Compound & Symmetry & Case & Functional & Remark & Result \\
\hline
TiMo3Se7Te & P3m1, #156 & - & optB88-vdW & - & D(E) averaged from about 0.4 eV below to about 0.4 eV above EF 0.211 states/eV per atom \\
FeCoPtAu5 & Pmm2, #25 & - & WC & - & D(E) averaged from about 0.2 eV below to about 0.2 eV above EF 0.601 states/eV per atom; spin polarisation near the Fermi level -55.31 %; largest atomic spin magnetic moment 3.038 Bohr magnetons \\
CaCu3PdZn2 & Fmm2, #42 & (001) biaxial strain, ε = +1.6% & SCAN+rVV10 & - & D(E) averaged from about 0.2 eV below to about 0.2 eV above EF 0.347 states/eV per atom \\
Fe2Al3Ga & Fd-3m, #227 & - & BEEF-vdW & - & volume 13.6 Å³/atom \\
HfSn2SiO8 & Pmmm & - & CAM-B3LYP & doubtful: it includes the strain energy of another functional's geometry & energy difference ΔE with respect to the Immm ordered configuration 63.16 meV atom⁻¹ \\
Ti2NbCu6 & P6/mmm, #191 & - & GGA-PBEsol & - & volume 13.0 Å³/atom \\
CrTi2NbN4 & C2/m & - & GGA-PBEsol & - & D(E) averaged from about 0.2 eV below to about 0.2 eV above EF 0.519 states/eV per atom; spin polarisation near the Fermi level 3.84 %; largest atomic spin magnetic moment 1.167 Bohr magnetons \\
YTaN2O & P4mm, #99 & external pressure of 5 GPa & HSE06 hybrid DFT & - & volume 13.0 Å³/atom \\
HfZrN2 & P-6m2, #187 & - & RPA@r2SCAN & - & formation energy from the elements -1.77 eV atom⁻¹ \\
SnSiGeO6 & P1, #1 & (010) biaxial strain, ε = +2.4% & r2SCAN meta-GGA & - & E(ε) − E(0) 2.339 meV atom⁻¹; mean in-plane stress σ∥ (positive = tensile) 1.361 GPa \\
BeCdO2 & I-42d, #122 & - & HSE06 hybrid DFT & - & volume 10.4 Å³/atom \\
InAl3Sb2As2 & R3m, #160 & (0001) biaxial strain, ε = -0.75% & HSE06 hybrid DFT & - & ε⊥ (normal to the (0001) plane) 0.419 % \\
In3BNAs3 & Cm, #8 & - & PET-MAD-S 1.6 (machine-learned potential) & without LO-TO splitting & highest optical phonon frequency at Γ 899 1/cm \\
RbLiWO4 & P63, #173 & at the lattice parameters of RbLiCrO4 & GW (G0W0 from HSE06) & - & computed smallest direct gap 7.404 eV \\
Co4PtRh3 & R3m, #160 & external pressure of 10 GPa & r2SCAN meta-GGA & - & net spin moment 1.18 μB per atom \\
B20 CrGe & P213 & +1.5% uniaxial strain along [111] & rev-vdW-DF2 & - & computed Eg 0.00 eV \\
Ni2ZrSnO6 & R3, #146 & in the ferromagnetic phase & GGA-PBEsol & - & formation energy from the elements -1.78 eV atom⁻¹ \\
Pd3Ni3Ag2AuSn6 & R3, #146 & (10-10) biaxial strain, ε = +2% & HSEsol & - & D(E) averaged from about 0.4 eV below to about 0.4 eV above EF 0.263 states/eV per atom; E(ε) − E(0) 7.604 meV atom⁻¹; mean in-plane stress σ∥ (positive = tensile) 3.522 GPa \\
BaSrLaBiO6 & Cm, #8 & - & GGA-PBEsol & doubtful & directionally averaged hole effective mass (harmonic mean) 1.615 mₑ \\
ZrTi3Si2 & Fmm2, #42 & - & PET-OMat-S (machine-learned potential) & - & formation energy from the elements -0.68 eV atom⁻¹ \\
Cr6SnSi & P3 & - & PET-OMat-S (machine-learned potential) & - & bulk modulus 203 GPa \\
RuNiCu & Imm2 & +2.4% uniaxial strain along [010], other dimensions held & TPSS & - & D(E) averaged from about 0.2 eV below to about 0.2 eV above EF 1.548 states/eV per atom; mean Fermi velocity ⟨vF⟩ 2.017 10⁵ m/s \\
Ga4Al4P5As3 & Pmm2, #25 & external pressure of 2 GPa & r2SCAN meta-GGA & - & largest As–ligand distance in the first coordination shell 2.422 angstrom; volume change -2.265 % \\
Ta2TiWCo8 & P-4m2, #115 & - & DFT-LDA & - & D(E) averaged from about 0.4 eV below to about 0.4 eV above EF 1.582 states/eV per atom; spin polarisation near the Fermi level -8.73 %; largest atomic spin magnetic moment 0.334 Bohr magnetons \\
C10H10O4S2 & P-1, #2 & external pressure of 6 GPa & HSE06+D3 & - & computed Eg 3.55 eV \\
TiVMoN3 & P3m1, #156 & - & WC & - & D(E) averaged from about 0.2 eV below to about 0.2 eV above EF 0.511 states/eV per atom \\
La2Ni3MnGa4 & P-4m2 & - & PET-OMat-S (machine-learned potential) & - & lowest Γ-point phonon frequency excluding acoustic modes (imaginary reported as negative) 49.86 1/cm \\
SrTi3O7 & P21/m, #11 & +2% [100] uniaxial strain & rigid-ion Morse (force field) & - & E(ε) − E(0) 2.053 meV atom⁻¹; longitudinal stress in uniaxial tension (+) or compression (−) 2.581 GPa \\
LiIn2BiSe2 & I-4m2, #119 & - & GGA-PBEsol & - & formation energy from the elements -0.48 eV atom⁻¹ \\
TiSeS4 & P2/m & - & DFT-LDA & - & computed smallest direct gap 0.540 eV \\
Sc8Si & I4/mmm, #139 & at the lattice parameters of Hf8Si & MACE-MPA-0 (machine-learned potential) & - & arithmetic mean of the Voigt and Reuss shear moduli 34.79 GPa; E_Hill 90.42 GPa; C11 108.0 GPa; C12 36.86 GPa; C13 73.12 GPa; C33 120.2 GPa \\
Ti3Fe4Ga & P4/mmm, #123 & (001) biaxial strain, ε = +3% & TM & - & E(ε) − E(0) 27.29 meV atom⁻¹; mean in-plane stress σ∥ (positive = tensile) 11.88 GPa \\